Simulation summary

HSE06+D3 run on HRhS2 (space group Pmn21), +1% biaxial strain in the (010) plane finished: calculated E_gap = 1.47 eV
MS-B86bl run on Ir2Sc3YMg4 (space group No. 38), -0.75% biaxial strain in the (010) plane finished: calculated E_gap = 0.00 eV
DFT-HSE06 run on Au2Na3I (space group No. 123) finished: calculated E_gap = 0.00 eV
HSE06+D3 run on BCl (space group No. 137), at 1 GPa finished: calculated E_gap = 4.11 eV